{"compound": "orthorhombic ordered Cd0.25Zn0.75S0.75Se0.25", "space_group": "No. 28", "method": "HSE12s", "computed max. energy gap near E_F [eV]": 2.761, "computed HOMO-LUMO gap [eV]": 2.761}
{"compound": "NiAs-type magnesium telluride", "lab value": "MgTe (phase not stated): band gap = 3.5 eV (approximate value)", "method": "GGA-PBEsol", "computed max. energy gap near E_F [eV]": 0.843, "computed HOMO-LUMO gap [eV]": 0.843}